Calculated properties

| Crystal | Case | Theory | Remark | Decadic logarithm of the kinetic prefactor in s⁻¹ with the zero-point vibrational term at 25 °C | log10 of the first-order rate constant in s⁻¹ at 400 °C for a molecule adjacent to the bond | log10 of the number of reactions per bond per second at 400 °C when equilibrated with the gas at 1 bar | Decadic logarithm of the kinetic prefactor in s⁻¹ with the zero-point vibrational term at 400 °C | log10 of the first-order rate constant in s⁻¹ at 900 °C for a molecule adjacent to the bond | log10 of the number of reactions per bond per second at 900 °C when equilibrated with the gas at 1 bar |
|---|---|---|---|---|---|---|---|---|---|
| silicon-rich amorphous SiN:H containing 13 at.% hydrogen (modeled as Si52N56H16) | reaction Si-N + HCl → Si-Cl + H-N of one molecule with one Si-N bond, single site chosen for low TS energy: bond length 1.78 Å, attacked Si bound to 3 N and 1 Si, leaving N bound to 3 Si, Si–N–Si angles of 103° and 113° to the reacting bond | transition-state theory on r2SCAN+rVV10 | not checked against measurements; the glass is a bond-switching model; the attacked bond doesn't fully break; no tunnelling or back reaction | 13.5 | 11.8 | 7.8 | 12.9 | 12.1 | 7.1 |
| CH2-bridged OSG (SiCOH) with CH2 at 25% of the bridging sites (modeled as Si32C16O48H32) | reaction Si-C + H2S → Si-SH + H-C of one molecule with one Si-C bond, one bond selected for low ETS, r = 1.87 Å, θ(Si–C–X) = 109°/110°/111°, nearest neighbors of attacked Si: 2 O and 2 C, of leaving C: 2 H and 2 Si | transition-state theory on r2SCAN+rVV10 | not checked against measurements; the glass is a bond-switching model; no tunnelling or back reaction | 12.5 | -5.9 | -8.6 | 12.2 | 1.7 | -2.4 |